DFT results

diffusion of the pair of substitutional S and a vacancy on Si sites along the coincidence interface of tetragonal WSi2(110) with Ti-terminated TiN(111), 4:9 supercell match, relative rotation 0.2°, with the strain (1.2% and 0.4%) applied to TiN by RPBE (remark: the same calculation in r2SCAN missed its lab check; an idealized interface) -> E_segr vs the same defect in bulk WSi2 (<0 = bound) -1.85 eV
Si DB backed by three O atoms near the Si0.75Ge0.25(110)/SiO2 interface, Si0.75Ge0.25 strained to Si, 4.3 Å into the amorphous SiO2 from interface 2, total charge 0, reaction: Si• + HCl → Si-Cl + H by r²SCAN (remark: one path at one site in one model; an end point may not be fully relaxed; a higher saddle may be missing; only H's modes are counted, with one too many at the saddle; not checked against measurements) -> ZPE correction to Ea,fwd with ordinary hydrogen (protium) 0.007 eV, ΔZPE of the forward barrier for D 0.005 eV, ZPE(transition state) − ZPE(final state) for hydrogen 0.180 eV, ΔZPE of the reverse barrier with deuterium 0.127 eV, ZPE correction to the reaction energy (H) -0.172 eV, ZPE correction to the reaction energy (D) -0.122 eV